Computed values

| Compound | Symmetry | System | Theory | Remark | Result |
|---|---|---|---|---|---|
| HfTiN | Pmn2₁, orthorhombic | - | r2SCAN | - | D(E) averaged from about 0.4 eV below to about 0.4 eV above E_F 0.451 states/eV per atom |
| Pt₃SSe₅ | P3m1, trigonal | antimony substitutional on sulfur (Sb_S), 1 in 4 | PBE+D3(BJ) | - | D(E) averaged from about 0.4 eV below to about 0.4 eV above E_F 0.249 states/eV per atom |
| Pt₃S₂Se₄ | P3̄m1, trigonal | rhodium substitutional on platinum (Rh_Pt) (next to 6 Se), 1 in 12 | PBE+D3(BJ) | - | D(E) averaged from about 0.4 eV below to about 0.4 eV above E_F 0.203 states/eV per atom |
| Pt2ZnCoO4 | P2/m | N substituting for O (next to 1 Co, 1 Pt and 2 Zn), 1 in 16 | PBEsol | doubtful | D(E) averaged from about 0.4 eV below to about 0.4 eV above E_F 0.508 states/eV per atom |
| Nb2CAs MAX phase | P63/mmc | neutral H interstitial, 32-atom cell | AM05 | - | D(E) averaged from about 0.4 eV below to about 0.4 eV above E_F 0.355 states/eV per atom |
| PtSTe | P3m1 | Bi substituting for Te, 1 in 9 | SCAN | - | D(E) averaged from about 0.4 eV below to about 0.4 eV above E_F 0.209 states/eV per atom |
| SnGe | P6₃mc, hexagonal | neutral vacancy on the tin sublattice (V_Sn), 36-atom cell | PBEsol | - | D(E) averaged from about 0.4 eV below to about 0.4 eV above E_F 0.246 states/eV per atom |
| CuGaGe₂O₆ | R3, rhombohedral | neutral vacancy on the germanium sublattice (V_Ge) (site 1 of 2), 40-atom cell | PBE+D3 | doubtful | D(E) averaged from about 0.4 eV below to about 0.4 eV above E_F 0.279 states/eV per atom |
| NbSiC₂ | P6₃mc, hexagonal | scandium substitutional on niobium (Sc_Nb), 1 in 8 | PBE | - | D(E) averaged from about 0.4 eV below to about 0.4 eV above E_F 0.365 states/eV per atom |
| L12 PdPt₃ | - | - | PBE | doubtful | D(E) averaged from about 0.4 eV below to about 0.4 eV above E_F 1.543 states/eV per atom |
| MnB₂ | P6/mmm, hexagonal | neutral vacancy on the manganese sublattice (V_Mn), 24-atom cell | r2SCAN | not the ground state | D(E) averaged from about 0.4 eV below to about 0.4 eV above E_F 0.331 states/eV per atom; spin polarization around the Fermi energy -0.46 %; cell spin magnetic moment 15.09 μ_B; maximum spin magnetic moment on a single atom 2.883 μ_B |
| Ni₄AuCuSn₂ | R3̄m, rhombohedral | cadmium substitutional on tin (Cd_Sn), 1 in 8 | r2SCAN | - | D(E) averaged from about 0.4 eV below to about 0.4 eV above E_F 0.545 states/eV per atom |
| K2Pb3P | R-3m | - | PBEsol | doubtful | D(E) averaged from about 0.4 eV below to about 0.4 eV above E_F 0.415 states/eV per atom |
| Th₂Cd | I4/mcm, tetragonal | - | PBEsol | - | D(E) averaged from about 0.4 eV below to about 0.4 eV above E_F 1.160 states/eV per atom |
| WMoTe₄ | Pm, monoclinic | - | SCAN | - | D(E) averaged from about 0.4 eV below to about 0.4 eV above E_F 0.277 states/eV per atom |
| TaWS₂Se₂ | P3m1, trigonal | neutral vacancy on the sulfur sublattice (V_S) (next to 3 Ta), 24-atom cell | PBE | doubtful | D(E) averaged from about 0.4 eV below to about 0.4 eV above E_F 0.325 states/eV per atom |
| D03-ordered CrFe₃ | - | - | PBE | doubtful | D(E) averaged from about 0.4 eV below to about 0.4 eV above E_F 1.083 states/eV per atom; spin polarization around the Fermi energy 10.10 %; maximum spin magnetic moment on a single atom 2.316 μ_B; free-carrier plasma energy averaged over all directions 4.509 eV; directionally averaged resistivity–mean free path product 7.442 10⁻¹⁶ Ω m²; ΔH_mix from the Im3̄m end members Cr and Fe 59.54 meV/atom |
| ZrTiSi4 | Pm | - | PBEsol | - | D(E) averaged from about 0.4 eV below to about 0.4 eV above E_F 0.284 states/eV per atom |
| CuZnS₂ | P3m1, trigonal | neutral antisite copper on the zinc sublattice (Cu_Zn), under +2% of biaxial strain in the (0001) plane, 36-atom cell | PBEsol | - | D(E) averaged from about 0.4 eV below to about 0.4 eV above E_F 0.564 states/eV per atom |
| SnSi₄C₃Ge₂ | P3m1, trigonal | - | PBE | - | D(E) averaged from about 0.4 eV below to about 0.4 eV above E_F 0.155 states/eV per atom |
| HfZrTaSe₆ | - | neutral vacancy on the selenium sublattice (V_Se) (next to 1 Hf and 2 Zr) in a sheet, 27-atom cell | PW91 | - | D(E) averaged from about 0.4 eV below to about 0.4 eV above E_F 0.398 states/eV per atom |
| TiMn₂ | P6₃/mmc, hexagonal | chromium substitutional on manganese (Cr_Mn) (site 2 of 2), 12.5% Cr | PBEsol | - | D(E) averaged from about 0.4 eV below to about 0.4 eV above E_F 1.229 states/eV per atom |
| HfWCN | P3m1, trigonal | - | PBEsol | - | D(E) averaged from about 0.4 eV below to about 0.4 eV above E_F 0.366 states/eV per atom |
| body-centered tetragonal In | - | - | LDA | - | D(E) averaged from about 0.4 eV below to about 0.4 eV above E_F 0.442 states/eV per atom |
| Hf₃TiCN₃ | P4mm, tetragonal | - | PBE | - | D(E) averaged from about 0.4 eV below to about 0.4 eV above E_F 0.317 states/eV per atom |
| BeNi₃Al₂ | Cmmm, orthorhombic | neutral antisite beryllium on the nickel sublattice (Be_Ni) (12-fold site), 24-atom cell | PBE | - | D(E) averaged from about 0.4 eV below to about 0.4 eV above E_F 0.423 states/eV per atom |
| Al | I4/mmm, tetragonal | substitutional silicon (Si_Al), 1 in 36 | PBEsol | - | D(E) averaged from about 0.4 eV below to about 0.4 eV above E_F 0.389 states/eV per atom |
| B2 SiRu | - | - | PBEsol | - | D(E) averaged from about 0.4 eV below to about 0.4 eV above E_F 0.163 states/eV per atom |
| Cr₃Si | Fm3̄m, cubic | - | PBEsol | - | D(E) averaged from about 0.4 eV below to about 0.4 eV above E_F 0.958 states/eV per atom; spin polarization around the Fermi energy -8.31 % |
| Na5Cd2As3 | I4/mmm | Ba substituting for Na (11-fold site), 10% Ba | rev-vdW-DF2 | - | D(E) averaged from about 0.4 eV below to about 0.4 eV above E_F 0.170 states/eV per atom |
| Ti₃CN₂ | P3̄m1, trigonal | sulfur substitutional on nitrogen (S_N), 1 in 8 | SCAN | doubtful: the cell isn't fully relaxed | D(E) averaged from about 0.4 eV below to about 0.4 eV above E_F 0.355 states/eV per atom |
| Ni₂B | I4/mcm, tetragonal | neutral vacancy on the nickel sublattice (V_Ni), 24-atom cell | PBE | - | D(E) averaged from about 0.4 eV below to about 0.4 eV above E_F 0.639 states/eV per atom |